rev-vdW-DF2 run on elementary step CH2C(C)C* + * → CH2CC* + C* on Ru(0001) finished: C-C distance in the transition state (breaking bond) = 1.89 Å, magnitude of the transition state's imaginary frequency (rigid slab) = 343 cm-1, net Bader charge on the adsorbate in the transition state = -1.02 e, zero-point correction to the forward barrier = -0.04 eV